[PBEsol ΔSCF on r2SCAN+rVV10 geometries] bare (111) face of Cu2O, surface Cu atom (bonded to O, and to Cl of the adsorbate; 0.6 Å below the adsorbate-free surface's top heavy atom) beside reacted SiHCl3 (split into Cl2HSi (on Cu and O) and Cl (on Cu)), 0.81 nm⁻² coverage (remark: its lab check passed, but had no case like this; another termination may be more stable; the surface is metastable, as it has a lower form; includes a rearrangement of the slab; other products may be lower; less sure for a transition metal in a compound): binding energy offset of the copper 2p3/2 photoemission peak from the substrate's own peak = 0.34 eV